Cd2HgZn2S5 (Cm) | SevenNet-0 (machine-learned potential) (remark: without LO-TO splitting) | maximum zone-center phonon frequency (no LO-TO splitting): 284 1/cm
K2CdSbH (P21/m), (100) surface, 21.2 Å film | HSE06 | computed electronic band gap: 1.30 eV